According to rev-vdW-DF2, orthorhombic Ru3AlTa (Cmcm) (remark: doubtful: it includes the strain energy of another functional's geometry) has a heat of formation of -0.39 eV per atom.
At the HSE06 level, tetragonal In2RbClBr2 (I4/mmm) shows a heat of formation of -1.18 eV per atom.
According to HSE06, rhombohedral ordered In0.8Ga0.2P0.2Sb0.8 (R3m) has a heat of formation of -0.21 eV per atom.
According to HSE06, tetragonal Sc2AgAsSe2 (I-4m2) has a heat of formation of -1.15 eV per atom.